Simulation summary

Al4AgCo2 in R-3m, antiferromagnetic order between adjacent (11-20) planes / DFT-r2SCAN / net spin moment: 0.00 μB per atom